Calculated properties

| Formula | Symmetry | Functional | Daylight transmittance of a metal's 10 nm film by DMFT [%] | Paramagnet's gap in DMFT's optics [eV] | Weight of the conductivity under 0.5 eV by DMFT, as a share of the bands' [%] | Absorption coefficient at 5000 nm by DMFT [per μm] | Reflectance at 5000 nm by DMFT [%] | Solar absorptance of a flat surface by DMFT [%] |
|---|---|---|---|---|---|---|---|---|
| Fe$_6$Co | No. 166 | r²SCAN+DMFT at 600 K with a fixed double counting | 17 | 0.0 | 62 | 39.8 | 89 | 28.3 |